gas-phase silylation reaction Ti(CH3CH(CH3)O)4 + Si2H6 → Ti(CH3CH(CH3)O)3(SiH3) + SiH3OCH(CH3)2 by ωB97X-D3(BJ) → Ti-O distance (reacting bond in the first reactant) 1.80 Å, Ti-O Mayer bond order (reacting bond in the first reactant) 0.97, Hirshfeld charge on the Ti in the first reactant 0.60 e, Si-Si distance (reacting bond in the second reactant) 2.33 Å, Si-Si Mayer bond order (reacting bond in the second reactant) 0.95, Hirshfeld charge on the Si at the reaction site in the second reactant 0.2 e